Computed values

alpha-Al2O3 (R-3c), vacancy of O, charge +1, spin 1/2, about C2 symmetry, nucleus: Al with 5 O at 1.84 to 1.95 Å, with the most spin, mean of 2 alike
functional: r2SCAN on HSE06 geometries
remark: the isotropic part lacks core polarization
isotropic ²⁷Al HFCC: 145 MHz
b(²⁷Al) = (A∥ − A_iso)/2: 12.7 MHz

wurtzite aluminum nitride (#186), O substituting for N adjacent to a H interstitial defect, charge +1, spin 1/2, about Cs symmetry, nucleus: Al with 4 N at 1.88 to 1.90 Å, 4.01 Å from the atom with the most spin
functional: HSE06 hybrid DFT
remark: this charge is never the stable one; the isotropic part lacks core polarization
isotropic ²⁷Al HFCC: 20.6 MHz
b(²⁷Al) = (A∥ − A_iso)/2: 2.16 MHz

wurtzite GaN (P63mc), Al on Ga's site next to a vacancy of Ga, charge 0, spin 3/2, about Cs symmetry, nucleus: Al with 4 N at 1.87 to 1.91 Å, part of the defect, 4.7 Å from the atom with the most spin
functional: PBEsol on HSE06 geometries
remark: the isotropic part lacks core polarization
isotropic ²⁷Al HFCC: -6.32 MHz
b(²⁷Al) = (A∥ − A_iso)/2: 0.37 MHz

diamond cubic Si (Fd-3m), Al on Si's site next to interstitial Fe, charge +1, spin 2, about Cs symmetry, nucleus: Al with 4 Si at 2.37 to 2.51 Å and 1 Fe at 2.45 Å, part of the defect, 2.45 Å from the atom with the most spin
functional: HSE06 hybrid DFT
remark: the isotropic part lacks core polarization
isotropic ²⁷Al HFCC: -5.40 MHz
b(²⁷Al) = (A∥ − A_iso)/2: 1.56 MHz

orthorhombic hafnium oxide (HfO2) (#29), Al substituting for Hf, charge 0, spin 1/2, about C1 symmetry, nucleus: Al with 6 O at 1.91 to 2.01 Å, part of the defect, 1.97 Å from the atom with the most spin
functional: r2SCAN on HSE06 geometries
remark: a lower, rearranged state exists; the electron may be partly the host's own; the isotropic part lacks core polarization
isotropic ²⁷Al HFCC: -23.9 MHz
b(²⁷Al) = (A∥ − A_iso)/2: 0.73 MHz